Ag-for-Ir substitution at the Σ5 (310)[001] symmetric tilt grain boundary in IrAl of CsCl type, 1 solute atom per 0.85 nm²
functional: RPBE
remark: not checked against measurements
energy change on moving the solute from a substitutional site in bulk IrAl to the most stable segregation site: -0.81 eV